With GGA-PBEsol, we obtain for ordered MgSiP₁.₅As₀.₅ (C2) a direction-averaged hole mass m_h (harmonic mean) of 0.311 m_e, a G_H of 30.55 GPa, an aggregate Young's modulus Y (VRH) of 80.30 GPa, a Hill-averaged Poisson ratio of 0.315 and a polycrystalline longitudinal elastic wave velocity v_l of 6.523 km/s.